## orthorhombic strontium iridium oxide SrIrO₄ (No. 36)
DFT-r2SCAN results
electron effective mass: 1.10 m0

## RaRhIrO6 (P312)
DFT-r2SCAN results
V/N: 15.4 Å³ per atom

## monoclinic NaGaTeSe (No. 9)
r2SCAN+SOC results
VB spin splitting: 17 meV
spin-splitting coefficient αVB: 0.34 eV Å
spin splitting ΔCB: 4 meV
CB spin-splitting coefficient α: 0.25 eV Å

## LaCoCuGa2 (P4/nmm)
DFT-r2SCAN results
net magnetization: 0.00 μB per atom

## tetragonal Ca-Y-Ag compound Ca₃YAg₄ (No. 123)
DFT-r2SCAN results
formation energy per atom: -0.29 eV/atom

## orthorhombic Lu-Cu-Ga compound LuCuGa₂ (No. 63)
DFT-r2SCAN results
Cu quadrupolar coupling magnitude: 6.68 MHz
highest pure quadrupole resonance frequency of copper: 3.80 MHz
principal component of the electric field gradient at the gallium site: 4.36 ×10²¹ V/m²
asymmetry parameter of the electric field gradient at Ga: 0.05
Ga quadrupolar coupling magnitude: 18.0 MHz
highest pure quadrupole resonance frequency of gallium: 9.01 MHz

## orthorhombic sodium actinium palladium oxide NaAcPdO₃ (No. 71)
DFT-r2SCAN results
density-of-states mass of conduction electrons: 2.3 m0
CB effective density of states at room temperature: 8.7e+19 cm⁻³
energy separation to the next conduction band: 0.12 eV
effective mass of a hole (m*h): 1.2 m0
m*_DOS,h: 6.1 m0
valence band effective density of states Nv at room temperature: 3.8e+20 cm⁻³

## monoclinic KSb₂F₇ (No. 14)
r2SCAN+rVV10 results
bulk elastic modulus: 28 GPa

## hexagonal Ni-Cu-In compound Ni₂Cu₃In (No. 191)
DFT-r2SCAN results
reflectance trough wavelength: 610 nm
dip reflectance: 51 %

## monoclinic Cu-Ag-Au compound CuAg₂Au₈ (No. 12)
DFT-r2SCAN results
maximum ρλ over the transport axes: 10.9 ×10⁻¹⁶ Ω m²

## rhombohedral potassium cobalt rhodium chloride KCo₂RhCl₈ (No. 148)
r2SCAN+U+rVV10 results
ab-plane effective electron mass: 12 m0

## monoclinic AgAlSi₂O₆ (No. 15)
DFT-HSE06 results
calculated band gap: 4.18 eV

## tetragonal Ba-Sr-Ag compound Ba₂SrAg₂ (No. 127)
DFT-r2SCAN results
CIELAB lightness L*: 78
colour parameter a*: 8
CIE b*: 6
chroma (C*ab): 10

## monoclinic silver nickel oxide Ag₂NiO₂ (No. 12)
DFT-r2SCAN results
PDOS(EF) of silver 4d orbitals per eV per atom of Ag: 0.048
PDOS(EF) of nickel 3d orbitals per eV per atom of Ni: 0.56
PDOS(EF) of oxygen 2p orbitals per eV per atom of O: 0.34

## orthorhombic Hf-V-Mo compound HfVMo (No. 74)
DFT-r2SCAN results
density of states at the Fermi level: 1.11 per eV per atom

## PbB2O3F2 (P31m)
DFT-r2SCAN results
average Bader charge of Pb: 1.57 e
average Bader charge of B: 2.46 e
average Bader charge of O: -1.59 e
average Bader charge of F: -0.86 e